Computed values

When AgSbS₂ (I4₁/amd, No. 141) is calculated with r2SCAN meta-GGA, the formation enthalpy is -0.19 eV/atom. In the lab, AgSbS2 (phase not stated) shows a formation enthalpy of -103 kJ/mol (298 K, EMF).